Simulation summary

## scission of surface-bound CCHCC into surface-bound CHC and C2 on Mo(110)
optB88-vdW//rev-vdW-DF2 results
remark: not checked against measurements
energy change of the surface reaction, each species adsorbed on its own: -1.03 eV

## reaction Ru(EtCp)* + O* → Ru(cyclo[C(CH2CH3)CCHCHCH])* + OH* on Ru(10-15)
r2SCAN+rVV10//rev-vdW-DF2 results
remark: this method puts whole depositions too far uphill
energy change of the surface reaction, each species adsorbed on its own: 0.54 eV